First-principles data

Within HSE06, Cu2 In1 (Cmcm) is found to have a computed VBM–CBM gap of 0.0 eV. Fe2AlSi (P4/mmm) was studied in HSE06, where its computed VBM–CBM gap equals 0.0 eV. Within rev-vdW-DF2, W5As4 (I4/m) is found to have a computed VBM–CBM gap of 0.0 eV. The (100) surface of Au1 Ca1 In1 (Pnma) (film 10.9 angstroms in thickness) was studied in HSE06, where its computed VBM–CBM gap equals 0.0 eV. Within HSE06, the (110) surface of Al1 Ga1 Pt2 Sr2 (Ibam) (film 11.4 angstroms in thickness) is found to have a computed VBM–CBM gap of 0.0 eV. The (100) surface of Ba1 F1 Mg1 P1 (P4/nmm) (film 8.6 angstroms in thickness) was studied in PBEsol, where its computed VBM–CBM gap equals 1.4 eV. Within HSE06+D3(BJ), a nanosheet of Mo1 Re1 S4 (C2/m) (2-layer) is found to have a computed VBM–CBM gap of 0.0 eV. Within HISS, Br1 Co1 Te1 (R3m) is found to have a computed VBM–CBM gap of 1.8 eV. Within HSEsol+SOC, Au2 Mg1 Sc1 Si2 (P-6m2) is found to have a computed VBM–CBM gap of 0.0 eV. Within HSE06, Zr4V8W4C7N (Fmm2) is found to have a computed VBM–CBM gap of 0.0 eV. Within HISS, the (11-20) surface of Hf2 N4 Nb1 Ti1 (R3m) (film 7.8 angstroms in thickness) is found to have a computed VBM–CBM gap of 0.0 eV. Within HSE06+D3(BJ), a nanosheet of Te6 Ti1 Zr2 (C2/m) (2-layer) is found to have a computed VBM–CBM gap of 0.0 eV.